Computed values

Crystal, Case, Method, Remark, "Segregation energy for the energetically preferred site, interstitial solute in bulk TiSi2 as reference (negative = stable segregation) [eV]"
interstitial O at the (131) twin boundary in C54 TiSi2, "one solute atom per 0.73 nm², with a the shortest axis and c the longest", PBEsol, not checked against measurements, -1.16